Computed values

According to DFT (r2SCAN), the (110) surface of Ir3Pt (P4/mmm) (9.6 Å film) has a density of states within about 0.2 eV of the Fermi level of 1.187 states/eV per atom. According to hybrid DFT (HSE06), the (001) face of PdAu3Sn6 (P2_1/c, monoclinic) (film 4.8 angstroms in thickness) has a density of states within about 0.2 eV of the Fermi level of 0.324 states/eV per atom. According to hybrid DFT (HSE06), the (001) face of Y3Sc2 (C2/c, monoclinic) (film 8.3 angstroms in thickness) has a density of states within about 0.2 eV of the Fermi level of 1.426 states/eV per atom. According to TASK, FePtCu (Imm2, orthorhombic) has a density of states within about 0.2 eV of the Fermi level of 0.444 states/eV per atom, a mean Fermi velocity of 5.672 10⁵ m/s, a spin polarisation near the Fermi level of -45.30 % and a largest spin moment on one atom of 3.344 μB.